compound & system & method & remark & calculated Bi s gap-level centroid, E − E$_{VBM}$ [eV] & calculated bottom of the Bi s level in the gap, above the valence band edge [eV] & calculated Bi s in-gap band maximum above the valence-band maximum [eV] & filled fraction of the Bi s in-gap level [%] & share on Bi of the Bi s level in the gap [%] \\
\hline
In$_{2}$O$_{3}$ (Ia-3) doped with bismuth to 9.5×10²⁰ cm⁻³ (3.12% of the indium sites) & charge-neutral periodic doping, site bonded to 6 oxygen atoms, cell fixed to the undoped r2SCAN lattice, dopant site symmetry -3, no spin-orbit interaction & HSE06 on r2SCAN geometries & not checked against measurements; another form is close in energy, and other methods may prefer it & 1.23 & 1.22 & 1.24 & 100 & 27 \\